Computed values

Crystal	Space group	Theory	Longest distance from Ti to its first shell of neighbours [Å]
Pb₂SnTiO₆	Amm2	DFT-PBEsol	2.263